DFT results

formula & symmetry & system & theory & remark & result \\
\hline
W$_2$Mo$_{13}$ & P$\bar{1}$, #2 & (110) facet, t$_{film}$ = 8.4 Å & EAM (force field) & doubtful: a label or description may not fit the structure that was computed & surface energy 2.55 J/m² \\
lead(II) iodide (PbI$_2$) & - & isolated sheet & PBEsol & - & electron affinity 3.87 eV \\